According to DFT (r2SCAN), the Sn₄Ni₃Ti₄ (1 0 0) surface [P-43m, #215] (no spin) has a surface energy σ of 1.39 J/m2.